Task: estimate the PBEsol result for the Y2CuGe6 (010) surface (space group Amm2, #38) (t_film = 4.0 Å).
Answer: E_vac − E_F 4.50 eV